Calculated properties

According to DFT (r2SCAN), nitrogen incorporated in place of oxygen in an amorphous oxide of In, Ga and Zn in the atomic ratio 3:2:1 (remark: a learned potential made the glass; not checked against measurements, and a related check on crystals missed) has a SD over sites of the energy of incorporation from ½N2 into an existing oxygen vacancy (charge 0 before, -1 after, Fermi level at the conduction band edge) of 0.49 eV and a SD over sites of the energy of incorporation from ½N2 into an existing oxygen vacancy (charge +2 before, -1 after, Fermi level at the conduction band edge) of 0.67 eV.
According to HISS, chlorine incorporated in place of oxygen in an amorphous oxide of In, Ga and Zn in the atomic ratio 1:3:6 (remark: a learned potential made the glass; not checked against measurements) has a SD over sites of the energy of incorporation from ½Cl2 into an existing oxygen vacancy (charge 0 before, +1 after, Fermi level at the conduction band edge) of 0.88 eV and a SD over sites of the energy of incorporation from ½Cl2 into an existing oxygen vacancy (charge +2 before, +1 after, Fermi level at the conduction band edge) of 0.61 eV.
At the HISS level, F on O's site in amorphous InGaZnO4 (remark: a learned potential made the glass; not checked against measurements) shows a SD over sites of the energy of incorporation from ½F2 into an existing oxygen vacancy (charge 0 before, +1 after, Fermi level at the conduction band edge) of 0.45 eV and a SD over sites of the energy of incorporation from ½F2 into an existing oxygen vacancy (charge +2 before, +1 after, Fermi level at the conduction band edge) of 0.51 eV.
At the HSE06 (relaxed in HSE06) level, F on O's site in amorphous In-Zn oxide (In:Zn = 1:1) (remark: a learned potential made the glass; not checked against measurements) shows a SD over sites of the energy of incorporation from ½F2 into an existing oxygen vacancy (charge +2 before, +1 after, Fermi level at the conduction band edge) of 0.33 eV.
According to HISS, F on O's site in amorphous In-Zn oxide (In:Zn = 1:3) (remark: a learned potential made the glass; not checked against measurements; the sites that gave a value needn't be typical) has a SD over sites of the energy of incorporation from ½F2 into an existing oxygen vacancy (charge 0 before, +1 after, Fermi level at the conduction band edge) of 0.40 eV and a SD over sites of the energy of incorporation from ½F2 into an existing oxygen vacancy (charge +2 before, +1 after, Fermi level at the conduction band edge) of 0.46 eV.
At the hybrid DFT (HSE06) level, fluorine incorporated in place of oxygen in an amorphous oxide of In, Ga and Zn in the atomic ratio 1:1:2 (remark: a learned potential made the glass; not checked against measurements) shows a SD over sites of the energy of incorporation from ½F2 into an existing oxygen vacancy (charge 0 before, +1 after, Fermi level at the conduction band edge) of 0.38 eV and a SD over sites of the energy of incorporation from ½F2 into an existing oxygen vacancy (charge +2 before, +1 after, Fermi level at the conduction band edge) of 0.52 eV.
According to DD-PBE0, nitrogen incorporated in place of oxygen in an amorphous oxide of In, Ga and Zn in the atomic ratio 1:3:2 (remark: a learned potential made the glass; not checked against measurements, and a related check on crystals missed) has a SD over sites of the energy of incorporation from ½N2 into an existing oxygen vacancy (charge 0 before, -1 after, Fermi level at the conduction band edge) of 0.59 eV and a SD over sites of the energy of incorporation from ½N2 into an existing oxygen vacancy (charge +2 before, -1 after, Fermi level at the conduction band edge) of 0.60 eV.
At the DFT (r2SCAN) level, N_O in amorphous In-Ga oxide (In:Ga = 2:1) (remark: a learned potential made the glass; not checked against measurements, and a related check on crystals missed; the sites that gave a value needn't be typical) shows a SD over sites of the energy of incorporation from ½N2 into an existing oxygen vacancy (charge 0 before, -1 after, Fermi level at the conduction band edge) of 0.62 eV and a SD over sites of the energy of incorporation from ½N2 into an existing oxygen vacancy (charge +2 before, -1 after, Fermi level at the conduction band edge) of 0.68 eV.
According to hybrid DFT (HSE06), N_O in amorphous In-Ga oxide (In:Ga = 1:2) (remark: a learned potential made the glass; not checked against measurements, and a related check on crystals missed) has a SD over sites of the energy of incorporation from ½N2 into an existing oxygen vacancy (charge 0 before, -1 after, Fermi level at the conduction band edge) of 0.71 eV and a SD over sites of the energy of incorporation from ½N2 into an existing oxygen vacancy (charge +2 before, -1 after, Fermi level at the conduction band edge) of 0.88 eV.
At the hybrid DFT (HSE06) level, the Cl_O defect in amorphous In2O3 (remark: a learned potential made the glass; not checked against measurements; the sites that gave a value needn't be typical) shows a SD over sites of the energy of incorporation from ½Cl2 into an existing oxygen vacancy (charge 0 before, +1 after, Fermi level at the conduction band edge) of 0.32 eV and a SD over sites of the energy of incorporation from ½Cl2 into an existing oxygen vacancy (charge +2 before, +1 after, Fermi level at the conduction band edge) of 0.26 eV.
According to DFT (r2SCAN), chlorine incorporated in place of oxygen in an amorphous oxide of In, Ga and Zn in the atomic ratio 5:1:3 (remark: a learned potential made the glass; not checked against measurements; the sites that gave a value needn't be typical) has a SD over sites of the energy of incorporation from ½Cl2 into an existing oxygen vacancy (charge 0 before, +1 after, Fermi level at the conduction band edge) of 0.57 eV and a SD over sites of the energy of incorporation from ½Cl2 into an existing oxygen vacancy (charge +2 before, +1 after, Fermi level at the conduction band edge) of 0.81 eV.